DFT results

w-AlN, complex of a Si-on-Al substitution and a Ti-on-Al substitution, charge +1, C1 symmetry; RPBE at r²SCAN's lattice; interatomic distance d_Si–N from the defect Si, averaged over 4 adjacent N atoms 1.773 Å